Simulation summary

an O vacancy with added Cl near the interface of amorphous Al2O3 on bixbyite In2O3(001), 2.4 Å into the bixbyite In2O3 from interface 1 by HSE (remark: one site in one model; not checked against measurements) → passivation reaction energy (negative if exothermic) exchanging atoms with Cl2 molecules (Fermi level at mid-gap of bixbyite In2O3) 0.06 eV, passivation reaction energy (negative if exothermic) from HCl, releasing 1/2 H2 (Fermi level at mid-gap of bixbyite In2O3) 1.04 eV
an O vacancy with added Cl near the interface of amorphous SiO2 on amorphous InGaZnO4, 0.7 Å into the amorphous InGaZnO4 from interface 2 by HSE (remark: one site in one model; a lower structure may be missing; not checked against measurements) → passivation reaction energy (negative if exothermic) exchanging atoms with Cl2 molecules (Fermi level at mid-gap of amorphous InGaZnO4) 0.33 eV, passivation reaction energy (negative if exothermic) from HCl, releasing 1/2 H2 (Fermi level at mid-gap of amorphous InGaZnO4) 1.31 eV
an O vacancy with added Cl near the interface of amorphous Al2O3 on amorphous InGaZnO4, 6.4 Å into the amorphous InGaZnO4 from interface 1 by HSE (remark: one site in one model; the defect moves or rebonds away from this site; a lower structure may be missing; includes a wider rearrangement of the stack; not checked against measurements) → passivation reaction energy (negative if exothermic) exchanging atoms with Cl2 molecules (Fermi level at mid-gap of amorphous InGaZnO4) 0.43 eV, passivation reaction energy (negative if exothermic) from HCl, releasing 1/2 H2 (Fermi level at mid-gap of amorphous InGaZnO4) 1.41 eV